Relaxed structures from a DFT study of the reaction Ge-O + HBr → Ge-Br + H-O of one molecule with one Ge-O bond in amorphous GeO2

They can include metastable forms, forms that only their symmetry keeps from distorting, and reference structures, such as a clean host or a free molecule. Many lattices were held, and may come from another functional. Learned potentials proposed many of the starting structures, and made any amorphous part.

A cell of the film with the gas or its products, at a minimum along the reaction's path (1 Br, 36 Ge, 1 H and 72 O atoms), relaxed in r2SCAN+rVV10:
110
Lattice="11.4426 -0.0676 -0.373 -0.0677 12.4195 0.459 -0.3731 0.459 12.6983" pbc="T T T"
O 5.981 0.086 0.006
Ge 0.921 6.297 0.218
O 10.029 8.011 0.731
Ge 9.821 11.58 0.744
Ge 11.049 1.777 0.897
O 1.014 2.822 0.877
O 3.039 10.331 0.861
O 9.614 2.794 1.043
O 6.078 7.022 1.322
Ge 6.976 0.133 1.44
Ge 7.439 5.913 1.38
O 7.15 4.229 1.642
O 11.018 10.733 1.718
O 8.648 12.309 1.816
O 0.955 6.093 1.985
Ge 8.226 2.927 2.117
O 1.575 8.753 2.197
O 6.985 1.682 2.254
Ge 9.442 7.982 2.385
O 8.496 6.527 2.636
O 8.648 9.51 2.616
Ge 2.708 10.036 2.572
O -0.02 0.995 2.794
O 6.297 11.204 2.824
Ge 0.953 7.426 3.131
O 10.823 7.759 3.422
O 4.088 9.379 3.384
O 1.978 11.356 3.462
Ge 0.241 11.694 3.465
O 8.961 3.217 3.684
Ge 7.427 10.18 3.68
Br 4.312 0.728 4.283
O 6.61 8.816 4.355
H 5.62 1.283 4.458
O 6.917 4.933 4.639
O 1.96 7.436 4.569
O 11.062 10.929 4.574
O 4.814 6.794 4.731
Ge 4.913 8.55 4.661
O 8.164 11.18 4.904
Ge 8.154 3.786 5.118
O 0.666 5.383 5.724
Ge 6.032 5.994 5.707
Ge 9.718 11.16 5.689
O 7.282 2.411 5.798
O -0.087 2.754 5.88
O 9.831 0.32 5.973
Ge 1.256 6.976 6.121
O 1.273 0.399 6.233
O 9.332 4.546 6.189
Ge 11.073 4.24 6.259
O 4.603 9.167 6.272
O 7.168 7.115 6.437
O -0.151 7.889 6.579
Ge -0.172 1.257 6.785
O 5.246 5.111 7.008
O 9.716 9.974 6.974
O 2.126 10.061 7.145
O 2.568 7.25 7.259
Ge 6.594 2.108 7.372
O 4.84 2.263 7.439
Ge 3.345 8.821 7.43
Ge 10.492 8.527 7.571
O 7.02 0.441 7.674
Ge 1.957 11.679 7.785
O 11.088 1.629 8.116
Ge 7.564 7.387 8.119
O 9.305 7.4 8.19
O 0.224 4.424 8.291
O 3.457 12.279 8.431
O 7.074 3.402 8.485
Ge 3.763 1.495 8.583
O 2.34 2.498 8.582
Ge 5.943 4.766 8.588
O 6.86 8.909 8.619
O 4.007 8.829 9.045
O 0.739 11.594 9.05
Ge 0.728 2.941 9.106
O 6.891 6.135 9.166
O 0.144 8.825 9.299
O 4.55 4.486 9.621
O 8.598 11.145 9.569
Ge 5.56 9.273 9.732
Ge 7.103 12.044 9.67
O 5.741 10.992 10.046
O 4.362 1.283 10.214
Ge 0.659 10.26 10.17
O 7.214 0.907 10.42
O 0.527 3.169 10.814
O 8.875 8.581 10.779
O 2.23 10.117 10.934
Ge 9.256 10.287 10.943
O 10.956 10.667 11.041
Ge 5.768 1.483 11.236
O 5.698 8.463 11.278
Ge 4.565 4.248 11.37
O 5.932 3.176 11.688
O 3.148 3.373 11.942
O 10.424 6.262 11.857
Ge 1.464 3.845 12.133
Ge 9.153 7.437 12.086
O 1.625 5.593 12.178
O 4.82 5.763 12.153
O 10.377 1.026 12.333
O 7.719 6.521 12.437
O 0.741 8.41 12.358
O 8.541 11.016 12.368
Ge 4.877 7.477 12.464
Ge 2.204 9.402 12.548
O 3.3 8.074 12.847

A cell of the film after the reaction (1 Br, 36 Ge, 1 H and 72 O atoms), relaxed in r2SCAN+rVV10:
110
Lattice="11.4426 -0.0676 -0.373 -0.0677 12.4195 0.459 -0.3731 0.459 12.6983" pbc="T T T"
O 5.998 0.183 0.179
O 9.973 8.036 0.698
O 3.047 10.322 0.797
Ge 9.82 11.599 0.765
Ge 11.06 1.796 0.922
O 1.024 2.845 0.906
O 9.631 2.819 1.052
O 6.027 7.058 1.217
Ge 7.385 5.948 1.31
Ge 7.032 0.225 1.566
O 7.149 4.258 1.604
O 11.024 10.743 1.723
O 0.86 6.142 1.938
O 8.683 12.317 1.886
Ge 8.277 3.031 2.155
O 1.545 8.781 2.173
Ge 9.37 8.015 2.346
O 7.104 1.748 2.418
Ge 2.725 10.026 2.509
O 8.396 6.579 2.604
O 8.596 9.56 2.561
O 0.016 1.003 2.809
O 6.297 11.336 2.981
Ge 0.883 7.469 3.09
O 4.123 9.345 3.277
O 10.754 7.8 3.388
O 2.035 11.369 3.402
Ge 0.296 11.701 3.447
O 9.08 3.446 3.656
Ge 7.428 10.212 3.696
O 6.633 8.831 4.349
O 4.926 6.711 4.457
O 1.9 7.444 4.524
Ge 4.938 8.47 4.533
O 11.15 10.93 4.576
O 6.796 4.594 4.818
O 8.23 11.142 4.932
Ge 8.311 3.808 5.182
Br 4.816 1.822 5.378
O 11.233 2.651 5.533
Ge 5.952 5.898 5.632
O 0.814 5.266 5.702
Ge 9.793 11.096 5.68
H 8.5 1.447 5.827
O 7.875 2.214 5.895
O 9.847 0.28 5.957
Ge 1.236 6.917 6.069
O 1.291 0.433 6.243
O 9.444 4.715 6.168
O 11.185 7.594 6.198
O 4.583 9.002 6.163
Ge 11.142 4.238 6.267
O 7.191 6.949 6.313
Ge -0.168 1.235 6.831
O 4.895 5.392 6.942
O 9.803 9.918 6.961
O 2.152 10.07 6.997
Ge 6.253 1.999 7.159
O 2.488 7.243 7.24
Ge 3.316 8.784 7.335
O 7.031 0.45 7.543
Ge 10.465 8.409 7.552
O 6.852 3.605 7.719
Ge 1.935 11.633 7.743
Ge 7.501 7.284 8.009
O 11.013 1.605 8.149
O 9.233 7.356 8.198
O 0.3 4.376 8.294
Ge 5.715 4.791 8.393
O 5.058 2.071 8.528
O 6.794 8.829 8.453
O 3.404 12.192 8.492
O 2.261 2.315 8.78
O 0.637 11.507 8.92
Ge 3.617 1.236 9.001
O 6.789 6.05 9.041
O 3.951 8.822 8.955
Ge 0.658 2.895 9.183
O 0.143 8.733 9.256
O 4.398 4.632 9.54
O 8.501 11.208 9.528
Ge 5.533 9.226 9.597
Ge 6.98 12.078 9.557
O 5.667 10.947 9.883
Ge 0.576 10.214 10.098
O 6.992 0.823 10.413
O 3.994 0.862 10.68
O 8.782 8.66 10.743
O 2.162 10.165 10.844
O 0.374 3.216 10.863
Ge 9.168 10.367 10.899
O 10.884 10.684 10.945
O 5.686 8.413 11.142
Ge 5.572 1.373 11.291
Ge 4.484 4.269 11.259
O 5.78 3.113 11.501
O 3.053 3.414 11.832
O 10.381 6.347 11.765
Ge 9.095 7.5 12.024
Ge 1.392 3.893 12.127
O 4.808 5.727 12.135
O 1.565 5.638 12.167
Ge 4.849 7.462 12.344
O 0.706 8.476 12.325
O 10.376 1.048 12.359
O 7.69 6.541 12.379
Ge 2.196 9.434 12.447
O 8.527 11.075 12.368
O 3.267 8.075 12.682
Ge 0.488 6.82 12.87

A cell of the film with the gas or its products, at a minimum along the reaction's path (1 Br, 36 Ge, 1 H and 72 O atoms), relaxed in r2SCAN+rVV10:
110
Lattice="11.4426 -0.0676 -0.373 -0.0677 12.4195 0.459 -0.3731 0.459 12.6983" pbc="T T T"
O 10.698 0.641 -0.319
O 5.9 0.091 -0.03
O 10.002 7.971 0.728
Ge 9.79 11.63 0.746
O 0.986 2.846 0.927
O 2.931 10.315 0.859
Ge 10.994 1.839 0.963
O 9.48 2.767 1.055
Ge 7.367 5.917 1.335
O 6.07 7.104 1.26
Ge 6.899 0.113 1.406
O 7.027 4.246 1.646
O 10.98 10.777 1.715
O 1.202 6.174 1.802
O 8.566 12.28 1.815
Ge 8.074 2.919 2.098
O 6.857 1.664 2.219
O 1.377 8.808 2.327
Ge 9.403 7.922 2.379
O 11.33 0.935 2.469
O 8.409 6.496 2.617
O 8.676 9.487 2.608
Ge 2.596 10.018 2.573
O 6.243 11.187 2.816
Ge 0.91 7.322 3.1
O 3.985 9.317 3.339
O 10.764 7.571 3.404
O 1.953 11.406 3.434
Br 0.18 4.16 3.532
Ge 0.207 11.709 3.476
H 10.288 3.6 3.564
Ge 7.413 10.152 3.622
O 8.798 3.187 3.702
O 6.583 8.747 4.198
O 1.894 7.125 4.535
Ge 4.899 8.535 4.582
O 11.048 10.921 4.589
O 6.813 4.904 4.683
O 4.751 6.787 4.725
O 8.13 11.117 4.885
Ge 8.115 3.851 5.185
Ge 5.95 6.003 5.731
Ge 9.676 11.064 5.688
O 10.959 2.647 5.784
O 7.401 2.455 5.958
O 9.317 4.789 6.081
O 1.193 0.496 6.248
Ge 1.296 6.867 6.17
O 4.677 9.222 6.182
O 0.924 5.183 6.356
O 7.099 7.13 6.43
Ge 10.949 4.241 6.511
O -0.154 7.763 6.54
Ge 11.136 1.091 6.559
O 9.684 12.575 6.558
O 9.64 9.798 6.894
O 2.193 10.159 6.931
O 5.161 5.141 7.044
O 2.636 7.346 7.195
O 4.736 2.283 7.347
Ge 3.385 8.922 7.317
Ge 6.497 2.149 7.413
Ge 10.477 8.405 7.529
O 6.883 0.473 7.714
Ge 1.906 11.7 7.699
Ge 7.531 7.394 8.108
O 9.271 7.316 8.187
O 11.097 1.379 8.301
Ge 3.663 1.572 8.543
O 3.343 12.336 8.45
O 2.242 2.59 8.588
O 6.909 3.408 8.591
O -0.204 4.239 8.62
Ge 5.836 4.818 8.637
O 6.856 8.938 8.588
O 0.627 11.416 8.862
O 3.986 8.978 8.954
Ge 0.612 2.806 9.239
O 6.825 6.173 9.171
O 0.145 8.707 9.25
O 8.555 11.176 9.546
O 4.447 4.571 9.682
Ge 5.543 9.309 9.684
Ge 7.066 12.074 9.691
O 4.347 1.376 10.147
Ge 0.619 10.179 10.087
O 5.729 11.002 10.095
O 7.196 0.923 10.456
O 8.82 8.604 10.776
O 2.201 10.172 10.853
Ge 9.227 10.31 10.912
O 10.934 10.656 10.941
O 0.558 2.926 10.959
Ge 5.727 1.517 11.215
O 5.657 8.412 11.181
Ge 4.52 4.267 11.422
O 5.902 3.201 11.692
O 10.407 6.293 11.794
O 1.559 5.563 11.999
O 3.146 3.377 12.059
Ge 9.115 7.437 12.063
Ge 1.445 3.814 12.173
O 4.795 5.767 12.234
O 0.715 8.464 12.26
O 8.552 11.049 12.348
O 7.703 6.48 12.412
Ge 4.84 7.502 12.42
Ge 2.179 9.448 12.459
Ge 0.565 6.787 12.769
O 3.256 8.105 12.759

A cell of the film with the gas or its products, at a minimum along the reaction's path (1 Br, 36 Ge, 1 H and 72 O atoms), relaxed in r2SCAN+rVV10:
110
Lattice="11.4426 -0.0676 -0.373 -0.0677 12.4195 0.459 -0.3731 0.459 12.6983" pbc="T T T"
O 5.856 0.089 0.008
O 3.525 7.593 0.172
Ge 0.8 6.291 0.261
O 9.912 7.99 0.759
Ge 9.697 11.577 0.757
Ge 10.904 1.785 0.902
O 0.863 2.84 0.883
O 2.918 10.319 0.853
O 9.463 2.792 1.049
O 5.947 7.037 1.335
Ge 6.847 0.141 1.448
Ge 7.295 5.915 1.4
O 6.994 4.236 1.678
O 10.898 10.746 1.736
O 8.514 12.295 1.828
O 0.818 6.108 2.033
Ge 8.083 2.935 2.135
O 6.843 1.693 2.248
O 1.423 8.784 2.217
O 11.304 0.943 2.426
Ge 9.294 7.985 2.402
O 8.488 9.515 2.585
Ge 2.594 10.04 2.567
O 8.354 6.527 2.659
Br 3.815 3.829 2.935
O 6.155 11.25 2.884
Ge 0.799 7.464 3.156
H 2.48 3.969 3.417
O 3.972 9.355 3.362
O 1.895 11.392 3.435
O 10.67 7.789 3.458
Ge 0.154 11.714 3.462
O 8.845 3.234 3.684
Ge 7.303 10.193 3.686
O 6.492 8.824 4.359
O 1.821 7.472 4.585
O 10.999 10.944 4.58
O 6.805 4.926 4.677
Ge 4.796 8.546 4.656
O 4.688 6.795 4.76
O 8.09 11.162 4.903
Ge 8.082 3.816 5.139
O 11.178 2.646 5.505
O 0.715 5.27 5.69
Ge 5.901 5.98 5.732
Ge 9.641 11.115 5.688
O 7.317 2.425 5.888
O 9.742 0.229 6.061
O 9.292 4.642 6.125
Ge 1.193 6.897 6.129
Ge 11.008 4.233 6.227
O 4.463 9.217 6.242
O 1.178 0.412 6.259
O 11.141 7.527 6.305
Ge 11.152 1.167 6.442
O 7.023 7.113 6.469
O 9.644 9.851 6.894
O 5.108 5.093 7.026
O 2.501 7.236 7.249
O 1.977 10.038 7.152
O 4.714 2.212 7.34
Ge 6.478 2.108 7.376
Ge 3.233 8.829 7.418
Ge 10.384 8.428 7.579
O 6.882 0.44 7.711
Ge 1.833 11.66 7.796
O 10.993 1.63 8.14
Ge 7.427 7.379 8.151
O 0.148 4.42 8.264
O 9.161 7.38 8.259
O 3.345 12.25 8.426
Ge 3.669 1.479 8.544
O 2.244 2.479 8.581
O 6.876 3.371 8.557
Ge 5.784 4.765 8.619
O 6.728 8.906 8.644
O 3.884 8.854 9.035
Ge 0.639 2.948 9.107
O 0.612 11.574 9.056
O 6.742 6.128 9.191
O 0.048 8.788 9.285
O 4.387 4.501 9.649
O 8.479 11.117 9.575
Ge 6.996 12.035 9.696
Ge 5.428 9.277 9.753
O 5.631 10.988 10.089
O 4.311 1.293 10.161
Ge 0.535 10.227 10.162
O 7.141 0.88 10.467
O 0.424 3.203 10.81
O 8.747 8.559 10.81
O 2.104 10.083 10.928
Ge 9.136 10.264 10.955
O 10.839 10.635 11.037
Ge 5.681 1.484 11.234
O 5.539 8.449 11.29
Ge 4.437 4.239 11.395
O 5.816 3.177 11.696
O 10.306 6.241 11.897
O 3.023 3.353 11.954
Ge 9.032 7.416 12.115
Ge 1.349 3.851 12.153
O 1.517 5.597 12.225
O 4.709 5.747 12.188
O 10.239 1.03 12.343
O 0.603 8.402 12.387
O 8.433 11 12.381
O 7.594 6.505 12.463
Ge 4.731 7.463 12.485
Ge 2.07 9.389 12.55

A cell of the film after the reaction (1 Br, 36 Ge, 1 H and 72 O atoms), relaxed in r2SCAN+rVV10:
110
Lattice="11.4426 -0.0676 -0.373 -0.0677 12.4195 0.459 -0.3731 0.459 12.6983" pbc="T T T"
Ge 0.836 6.278 0.204
O 9.998 8.058 0.734
Ge 9.786 11.616 0.72
Ge 11.002 1.801 0.918
O 3.058 10.23 0.867
O 9.519 2.774 1.003
O 0.958 2.885 0.966
Ge 6.857 0.112 1.204
O 5.931 7.052 1.318
Ge 7.36 6.041 1.459
O 10.978 10.764 1.698
O 8.543 12.369 1.709
O 6.713 1.758 1.776
O 7.147 4.355 1.811
Ge 8.053 2.879 1.947
O 0.829 6.093 1.971
O 1.588 8.685 2.243
Ge 9.37 8.163 2.367
O 8.595 9.718 2.508
Ge 2.707 9.981 2.583
O 8.253 6.868 2.71
O -0.083 1 2.806
O 6.205 11.34 2.804
Ge 0.829 7.406 3.148
O 10.754 7.962 3.409
O 4.078 9.378 3.45
O 1.978 11.358 3.396
Ge 0.243 11.703 3.44
Br 10.197 4.646 3.504
Ge 7.402 10.351 3.627
O 8.376 2.51 3.713
H 7.783 1.826 4.086
O 6.678 8.973 4.37
O 1.84 7.205 4.56
O 11.09 10.96 4.569
O 7.096 4.932 4.654
O 4.978 6.795 4.672
Ge 5.012 8.552 4.657
O 8.208 11.366 4.802
Ge 8.492 3.939 5.104
Ge 6.166 5.981 5.689
Ge 9.718 11.124 5.66
O 11.044 2.665 5.776
O 7.646 2.59 5.985
O 1.222 0.461 6.233
O 1.008 5.111 6.194
Ge 1.314 6.819 6.192
O 4.69 9.159 6.268
O 7.215 7.166 6.446
O 9.385 4.718 6.464
Ge 11.21 1.12 6.575
Ge 11.082 4.243 6.574
O -0.203 7.564 6.625
O 9.762 12.561 6.64
O 9.63 9.748 6.734
O 5.319 5.117 6.971
O 2.16 10.105 6.974
O 4.907 2.301 7.228
O 2.64 7.3 7.231
Ge 6.681 2.207 7.366
Ge 3.371 8.883 7.37
Ge 10.472 8.421 7.505
O 7.005 0.497 7.617
Ge 1.987 11.697 7.68
Ge 7.546 7.413 8.147
O 3.521 12.324 8.216
O 11.142 1.455 8.306
O 9.281 7.42 8.301
Ge 3.814 1.544 8.373
O 2.334 2.472 8.451
O 0.124 4.293 8.642
Ge 5.891 4.803 8.607
O 6.821 8.934 8.619
O 6.959 3.391 8.655
O 3.96 8.977 9.011
O 0.839 11.561 8.999
Ge 0.788 2.783 9.244
O 6.823 6.181 9.187
O 0.192 8.829 9.155
O 8.611 11.136 9.48
O 4.467 4.528 9.613
Ge 7.136 12.068 9.584
Ge 5.524 9.334 9.722
O 4.402 1.369 10.015
O 5.762 11.049 10.014
Ge 0.68 10.224 10.1
O 7.281 0.929 10.341
O 8.798 8.608 10.792
O 2.209 10.07 10.933
Ge 9.248 10.302 10.881
O 10.955 10.64 10.944
O 0.722 2.864 10.972
Ge 5.785 1.486 11.072
O 5.617 8.529 11.276
Ge 4.567 4.245 11.36
O 5.931 3.153 11.623
O 10.329 6.279 11.845
O 3.201 3.42 12.104
O 1.521 5.562 12.147
O 4.921 5.758 12.106
Ge 9.091 7.481 12.108
Ge 1.488 3.81 12.227
O 10.368 1.06 12.342
O 8.552 11.065 12.298
Ge 4.822 7.468 12.418
O 0.656 8.403 12.37
O 7.661 6.585 12.524
Ge 2.154 9.342 12.536
O 3.189 7.945 12.726
O 5.476 12.827 12.905

A cell of the film after the gas was taken out (36 Ge and 72 O atoms), relaxed in r2SCAN+rVV10:
108
Lattice="11.4426 -0.0676 -0.373 -0.0677 12.4195 0.459 -0.3731 0.459 12.6983" pbc="T T T"
O 5.935 0.101 -0.002
Ge 0.86 6.284 0.242
O 3.597 7.599 0.164
O 9.979 7.991 0.747
O 2.966 10.318 0.843
Ge 9.772 11.575 0.752
Ge 10.988 1.779 0.901
O 0.952 2.821 0.874
O 9.548 2.789 1.043
O 6.012 7.035 1.32
Ge 6.925 0.144 1.439
Ge 7.364 5.915 1.383
O 7.078 4.234 1.649
O 10.969 10.738 1.731
O 8.59 12.291 1.824
O 0.887 6.098 2.011
Ge 8.164 2.938 2.123
O 6.927 1.693 2.244
O 1.486 8.768 2.204
Ge 9.364 7.982 2.391
O 8.417 6.529 2.646
O 8.565 9.515 2.582
Ge 2.648 10.029 2.557
O -0.069 1 2.798
O 6.226 11.25 2.868
Ge 0.87 7.444 3.143
O 4.036 9.348 3.339
O 10.74 7.773 3.443
O 1.955 11.374 3.441
Ge 0.214 11.703 3.464
O 8.917 3.246 3.674
Ge 7.368 10.188 3.672
O 6.553 8.813 4.331
O 1.887 7.469 4.575
Ge 4.857 8.539 4.632
O 11.052 10.932 4.579
O 6.857 4.915 4.668
O 4.755 6.785 4.736
O 8.142 11.15 4.902
Ge 8.15 3.821 5.128
O 11.216 2.649 5.502
O 0.765 5.283 5.7
Ge 5.967 5.984 5.721
Ge 9.694 11.106 5.688
O 7.395 2.427 5.883
O 9.799 0.226 6.05
O 9.35 4.656 6.12
Ge 1.248 6.91 6.121
O 1.238 0.418 6.247
Ge 11.063 4.236 6.225
O 4.531 9.206 6.222
O 11.205 7.571 6.28
Ge 11.208 1.165 6.43
O 7.087 7.119 6.454
O 9.688 9.856 6.908
O 5.169 5.096 7.013
O 2.048 10.052 7.124
O 2.558 7.248 7.242
O 4.797 2.208 7.338
Ge 6.561 2.112 7.373
Ge 3.296 8.838 7.398
Ge 10.44 8.43 7.575
O 6.971 0.445 7.705
Ge 1.895 11.666 7.783
O 11.068 1.616 8.133
Ge 7.486 7.383 8.139
O 9.221 7.37 8.245
O 0.205 4.41 8.263
O 3.407 12.252 8.42
Ge 3.744 1.479 8.537
O 6.948 3.383 8.549
O 2.323 2.486 8.574
Ge 5.843 4.768 8.606
O 6.796 8.915 8.626
O 3.951 8.876 9.015
O 0.674 11.563 9.04
Ge 0.711 2.938 9.094
O 6.791 6.138 9.179
O 0.105 8.781 9.282
O 4.447 4.5 9.636
O 8.558 11.121 9.569
Ge 5.496 9.29 9.734
Ge 7.078 12.041 9.69
O 5.708 10.999 10.074
O 4.39 1.294 10.153
Ge 0.603 10.221 10.153
O 7.223 0.889 10.459
O 0.5 3.18 10.799
O 8.817 8.565 10.795
O 2.173 10.079 10.917
Ge 9.211 10.268 10.949
O 10.914 10.635 11.033
Ge 5.762 1.493 11.223
O 5.604 8.456 11.268
Ge 4.507 4.243 11.382
O 5.892 3.188 11.676
O 10.364 6.24 11.88
O 3.101 3.359 11.969
Ge 1.417 3.842 12.137
Ge 9.097 7.421 12.101
O 1.575 5.589 12.204
O 4.764 5.753 12.177
O 10.318 1.026 12.34
O 7.653 6.518 12.444
O 0.67 8.393 12.366
O 8.505 11.003 12.374
Ge 4.801 7.471 12.466
Ge 2.132 9.386 12.539

A cell of the film with the gas or its products, at a minimum along the reaction's path (1 Br, 36 Ge, 1 H and 72 O atoms), relaxed in r2SCAN+rVV10:
110
Lattice="11.9924 -0.0531 -0.4534 -0.0619 13.0124 -0.0189 -0.4539 0.0146 11.75" pbc="T T T"
O 10.235 2.924 -0.359
Ge 7.896 6.186 -0.254
Ge 10.571 12.737 -0.327
Ge 1.145 11.478 0.149
O 6.195 6.487 0.184
O 6.105 2.424 0.376
Ge 11.794 3.273 0.387
O 4.719 12.86 0.543
O 11.762 0.787 0.58
O 11.687 5.046 0.6
O 9.174 12.618 0.712
O 8.81 5.481 1.034
O 4.562 10.082 1.011
Ge 8.426 11.048 0.971
Ge 5.25 11.575 1.605
Ge 10.442 5.712 1.656
O 4.14 4.25 1.767
O 9.631 10.093 1.805
Ge 5.531 3.139 1.853
O 6.962 11.323 1.885
O 1.256 11.75 1.883
O 10.627 7.428 1.953
O 2.534 1.183 2.104
Ge 0.937 0.432 2.297
O 6.858 4.138 2.423
O 0.052 2.779 2.527
Ge 9.603 8.619 2.741
O 7.886 8.252 2.894
O 5.128 1.888 3.052
O 4.499 12.103 3.097
Ge 3.841 0.709 3.218
O 10.518 4.847 3.195
Ge 3.704 4.775 3.386
Ge 11.23 3.265 3.538
O 3.087 6.41 3.564
O 0.377 0.474 3.956
O 2.619 3.537 3.992
O 5.308 8.064 3.954
O 9.905 2.228 4.065
Ge 6.767 4.618 4.119
Ge 6.996 7.789 4.343
O 10.309 8.973 4.296
O 5.066 4.746 4.502
O 7.53 6.121 4.6
O 3.105 0.609 4.827
Ge 3.877 7.433 4.773
O 1.504 11.124 4.794
O 7.427 3.264 4.968
Ge 1.475 12.842 5.101
O 2.633 8.596 5.194
O 0.27 3.244 5.41
Ge 9.047 2.844 5.459
Ge 1.963 3.627 5.609
Ge 11.027 8.331 5.738
O 7.422 8.78 5.731
O -0.112 6.866 5.97
Ge 1.827 9.912 6.013
O 9.932 4.231 6.109
O 2.164 5.282 6.126
O 4.484 6.701 6.264
Br 9.771 11.742 6.57
O 1.027 0.296 6.722
O 0.277 9.498 6.747
O 8.632 1.76 6.774
O 2.686 2.672 6.869
H 11.029 11.124 6.855
O 9.867 8.026 7.011
Ge 1.046 6.196 7.105
O 5.884 1.45 7.341
Ge 8.15 8.301 7.254
O 2.646 10.789 7.28
O 7.019 4.128 7.5
Ge 2.038 1.3 7.748
Ge 7.294 2.398 7.746
Ge 10.587 4.425 7.733
O 7.221 6.916 7.833
Ge 3.901 7.266 7.812
O 4.582 8.884 7.83
O 2.124 7.328 7.928
O 5.346 11.607 7.897
O 0.209 5.146 8.233
Ge 4.048 10.476 8.282
Ge 5.11 0.265 8.367
O 3.371 0.369 8.38
Ge 7.734 5.382 8.499
O 10.629 2.915 8.61
O 9.488 5.473 8.604
O 7.99 9.456 8.565
O 1.079 1.826 9.097
O 4.559 6.379 9.187
O 7.853 2.33 9.411
Ge 9.553 2.221 9.799
O 9.952 0.52 9.903
O 5.688 0.595 9.988
O 3.656 10.742 9.966
O 7.208 5.118 10.142
Ge 7.471 9.069 10.193
O 5.744 8.796 10.301
Ge 4.842 7.321 10.662
Ge 1.559 1.608 10.773
O 3.249 2.066 10.869
O 8.262 7.681 10.954
O 1.363 12.891 11.044
O 3.287 7.988 11.112
O 7.744 10.547 11.066
O 10.969 11.259 11.064
Ge 4.711 1.213 11.287
Ge 3.179 9.73 11.319
O 1.46 9.994 11.499
O 0.741 2.916 11.629

A cell of the film with the gas or its products, at a minimum along the reaction's path (1 Br, 36 Ge, 1 H and 72 O atoms), relaxed in r2SCAN+rVV10:
110
Lattice="11.9924 -0.0531 -0.4534 -0.0619 13.0124 -0.0189 -0.4539 0.0146 11.75" pbc="T T T"
O 10.243 2.9 -0.35
Ge 10.575 12.728 -0.344
Ge 7.912 6.191 -0.248
Ge 1.147 11.464 0.134
O 6.211 6.496 0.184
O 6.122 2.406 0.381
Ge 11.804 3.262 0.388
O 4.728 12.847 0.533
O 11.768 0.771 0.565
O 11.692 5.036 0.596
O 9.184 12.609 0.704
O 8.821 5.486 1.044
O 4.569 10.072 0.993
Ge 8.434 11.039 0.966
Ge 5.255 11.562 1.596
Ge 10.456 5.707 1.661
O 4.166 4.238 1.768
O 9.637 10.086 1.808
Ge 5.547 3.116 1.861
O 6.968 11.309 1.877
O 1.238 11.723 1.871
O 10.651 7.422 1.966
O 2.529 1.152 2.099
Ge 0.931 0.404 2.293
O 6.881 4.1 2.441
O 0.056 2.762 2.523
Ge 9.625 8.613 2.751
O 7.912 8.229 2.902
O 5.123 1.864 3.051
O 4.497 12.082 3.087
Ge 3.834 0.685 3.217
O 10.539 4.838 3.197
Ge 3.716 4.762 3.385
Ge 11.243 3.252 3.537
O 3.106 6.399 3.556
O 0.364 0.456 3.948
O 5.327 8.047 3.945
O 2.622 3.528 3.98
O 9.912 2.224 4.068
Ge 6.774 4.59 4.133
Ge 7.009 7.766 4.344
O 10.328 8.989 4.305
O 5.073 4.713 4.509
O 7.535 6.097 4.608
O 3.091 0.585 4.821
Ge 3.888 7.429 4.764
O 1.465 11.11 4.795
O 7.438 3.246 4.997
Ge 1.456 12.826 5.104
O 2.657 8.606 5.171
O 0.284 3.217 5.406
Ge 9.068 2.84 5.47
Ge 1.974 3.617 5.602
O 7.435 8.766 5.727
Ge 11.047 8.337 5.751
O -0.119 6.852 5.967
Ge 1.832 9.904 6.009
O 9.955 4.227 6.113
O 2.163 5.276 6.108
Br 9.66 11.638 6.213
O 4.494 6.692 6.253
O 1.023 0.311 6.721
O 8.67 1.772 6.807
O 0.324 9.446 6.781
O 2.708 2.671 6.863
O 9.876 8.004 7.008
Ge 1.051 6.192 7.094
O 2.691 10.805 7.233
O 5.907 1.443 7.335
Ge 8.166 8.298 7.252
O 7.018 4.134 7.505
H 9.942 12.244 7.474
Ge 2.06 1.297 7.74
Ge 7.305 2.405 7.747
Ge 10.601 4.426 7.739
O 7.232 6.923 7.85
Ge 3.914 7.254 7.803
O 4.593 8.873 7.824
O 2.14 7.309 7.923
O 5.374 11.598 7.903
O 0.224 5.142 8.233
Ge 4.066 10.469 8.265
Ge 5.131 0.257 8.36
O 3.392 0.365 8.37
Ge 7.738 5.384 8.506
O 10.652 2.917 8.625
O 9.493 5.462 8.612
O 8.018 9.463 8.559
O 1.1 1.817 9.093
O 4.582 6.372 9.179
O 7.859 2.342 9.415
Ge 9.559 2.225 9.799
O 9.942 0.511 9.881
O 3.654 10.732 9.946
O 5.704 0.594 9.982
O 7.223 5.118 10.151
Ge 7.491 9.065 10.184
O 5.765 8.793 10.289
Ge 4.861 7.319 10.652
Ge 1.573 1.598 10.771
O 3.262 2.059 10.873
O 8.282 7.683 10.954
O 10.972 11.255 11.028
O 1.371 12.881 11.042
O 3.302 7.98 11.093
O 7.764 10.544 11.057
Ge 4.725 1.204 11.283
Ge 3.185 9.721 11.301
O 1.465 9.981 11.486
O 0.749 2.904 11.626
